DFT results

| crystal | symmetry | case | experiment | functional | remark | result |
|---|---|---|---|---|---|---|
| tetragonal silver gallium telluride | I-42d | substitutional Pb impurity at the Ga site (PbGa), 1 in 8 | undoped AgGaTe2 (chalcopyrite, I-42d): band gap = 1.32 eV (direct) | r2SCAN+rVV10 | doubtful | calculated maximum gap around the Fermi energy 0.212 eV |
| InAl2N2As | P3m1 | (11-20) surface, 8.7 Å film | - | GGA-PBE | - | average DOS within approximately ±0.2 eV of the Fermi level 0.064 states/eV per atom |
| stannite-type CZTS | - | substitutional Ga impurity at the Sn site (GaSn), 1 in 4 | - | PBEsol+D3 | doubtful: it includes the strain energy of another functional's geometry | energy of substitution -0.8 eV |
| cubic palladium(II) fluoride | Pa-3 | (001) facet, 5.3 Å film | - | r²SCAN | doubtful: it includes the strain energy of another functional's geometry | specific surface energy -0.2 J m⁻² |
| Heusler LiAg2Sn | Fm-3m | (110) facet, 4.6 Å film | - | GGA-PBEsol | - | E_vac − E_F 4.0 eV |
| BaSrO2 | P4/mmm | (110) surface, 10.7 Å film | - | PBE0@PBE | - | VBM depth below vacuum 4.6 eV |
| orthorhombic ScTaB2 | Pmn21 | (100) facet, 6.3 Å film | - | GGA-PBE | - | average DOS within approximately ±0.2 eV of the Fermi level 0.409 states/eV per atom |
| rhombohedral ordered InP0.5Sb0.5 | R3m | (11-20) facet, 8.8 Å film | - | GGA-PBE | - | EA 3.6 eV |
| monoclinic ordered In0.6Al0.4As0.6Sb0.4 | Cm | neutral Al vacancy (VAl) (next to 3 As and 1 Sb), 30-atom cell | - | GGA-PBE | doubtful: the moment doesn't fit the electron count, so bands are partly filled on this k-mesh | M_tot per cell 1.26 μB; largest on-site spin moment 0.157 μB |
| InAl4Sb5 | Imm2 | (100) surface, 8.9 Å film | - | HSE | - | VBM depth below vacuum 5.3 eV |
| tetragonal Ta2W2Mo | I4mm | substitutional Nb impurity at the Ta site (NbTa) (next to 4 Mo, 5 Ta and 5 W), under +3% of biaxial strain in the (001) plane, 10% Nb | - | GGA-PBE | - | lattice constant a 3.319 angstrom; c-axis length 15.79 angstrom; average nearest-neighbor distance at the 14-coordinate dopant site 3.021 angstrom; per-atom volume change ΔV/V_0 0.029 % |
| trigonal Ga2InN3 | P3m1 | neutral N self-interstitial (N_i), 24-atom cell, from the pure elements | - | GGA-PBEsol | - | ΔE_f 3.8 eV |
| tetragonal ordered Hf0.5Ti0.5O2 | I-4m2 | - | - | GGA-PBEsol | - | mean atomic volume 13 Å3/atom |
| triclinic NbSeSBr2 | P-1 | - | - | PBE+D3(BJ) | - | ΔH_f -1.0 eV/atom |
| monoclinic hafnium oxide | P21/c | (001) facet, 5.2 Å film | HfO2 (phase not stated): electron affinity = 2.7 eV | HSE | - | EA 2.3 eV |
| L12 ScIn3 | - | (111) facet, 12.9 Å film | - | LDA | - | calculated E_gap 0.0 eV |
| Zr2CN | P4/mmm | (110) surface, 9.2 Å film | - | PET-MAD-S 1.6 (machine-learned potential) | - | specific surface energy 1.6 J m⁻² |
| tetragonal Mg6AgIn | P4/mmm | substitutional Li impurity at the Mg site (LiMg) (next to 4 In and 8 Mg), 1 in 24 | - | r²SCAN | doubtful: it includes the strain energy of another functional's geometry | energy of substitution -0.3 eV |
| rhombohedral CoNiSi4 | R-3m | - | - | GGA-PBEsol | - | lattice constant a 3.771 angstrom; c-axis length 18.48 angstrom; calculated density 5.032 g/cm3; mean nearest-neighbour distance 2.291 angstrom; shortest interatomic distance d_min 2.275 angstrom |
| wurtzite copper(I) iodide | P63mc | (10-10) facet, 14.5 Å film | CuI (F-43m): electron affinity = 3 eV | HSE | - | EA 2.6 eV |
| thallium indium disulfide-III | P63/mmc | (11-20) facet, 9.6 Å film | - | GGA-PBEsol | - | mean nearest-neighbour distance 2.637 angstrom; height difference between the highest and lowest nuclei in the film 8.053 angstrom; shortest interatomic distance d_min 2.442 angstrom |
| trigonal ordered Ga0.5Al0.5N | P3m1 | (11-20) facet, 4.7 Å film | - | PBE+D3 | doubtful: it includes the strain energy of another functional's geometry | specific surface energy 2.3 J m⁻² |
| trigonal SnGe2SeTe2 | P3m1 | substitutional Sb impurity at the Se site (SbSe), 1 in 4 | - | GGA-PBE | - | calculated maximum gap around the Fermi energy 0.294 eV; calculated energy separation between the highest filled and lowest empty states 0.000 eV |
| tetragonal ScSbO4 | I-4 | substitutional Lu impurity at the Sc site (LuSc), 1 in 8 | - | r²SCAN | - | lattice constant a 6.089 angstrom; c-axis length 8.739 angstrom; average nearest-neighbor distance at the 4-coordinate dopant site 2.062 angstrom; per-atom volume change ΔV/V_0 1.376 % |